Computed values

Formula  Space group  System  Theory  Remark  Result
VAu4  I4/m  (110) surface, 4.6 Å film  PBE  -  net magnetization 0.47 μ_B/atom
trigonal Li$_{2}$SnN$_{2}$  P-3m1  (10-11) surface, d$_{slab}$ = 10.0 Å  PBE+D3(BJ)  -  valence band maximum below the vacuum level 3.13 eV
SbI3F8  P-1  -  SevenNet-0+D3(BJ) (machine-learned potential)  -  G$_{Hill}$ 3.11 GPa; modulus of elasticity (Hill average) 8.31 GPa; max. Γ phonon freq. (computed cell) 608.7 cm-1; ν$_{VRH}$ 0.336
orthorhombic LiSi$_{2}$N$_{3}$  Cmc2$_{1}$  (110) surface, d$_{slab}$ = 13.7 Å  PBE+D3  -  valence band maximum below the vacuum level 5.51 eV
cubic CrFeCoSi  F-43m  -  PBE  doubtful  cell parameter a 5.657 Å
orthorhombic NiGe  Pnma  (001) surface, 11.7 Å film  PBEsol  -  electronic density of states near the Fermi level (within about 0.2 eV) 0.484 states/eV per atom
trigonal TiSSe  P-3m1  point defect V$_\text{Ti}^{×}$ (next to 6 S), 24-atom supercell, referenced to the pure elements  PET-MAD-S 1.6 (machine-learned potential)  doubtful: it includes the strain energy of another functional's geometry  ΔE$_{f}$ 8.19 eV
B2 AlRu  -  (110) surface, d$_{slab}$ = 4.2 Å  BLYP  -  work function Φ 4.36 eV
CoFe  -  (010) surface slab, slab thickness ca. 12 Å, Miller indices {110} in the underlying cubic lattice, Mn substitution at the outermost Fe positions  PBEsol  -  electronic density of states near the Fermi level (within about 0.2 eV) 0.986 states/eV per atom; spin polarization near the Fermi level -44.29 %; largest single-site spin moment (m$_{max}$) 3.205 Bohr magnetons
Hf2S  P63/mmc  N substituting for S, 1 in 8  PBE  -  electronic density of states near the Fermi level (within about 0.4 eV) 0.402 states/eV per atom
rhombohedral SnCSi$_{6}$  R3m  -  PBEsol  -  enthalpy of formation 0.27 eV atom⁻¹
trigonal SnSi$_{2}$  P3m1  (11-20) surface, H-capped slab of thickness 6.2 Å  PBE  -  valence band maximum below the vacuum level 4.73 eV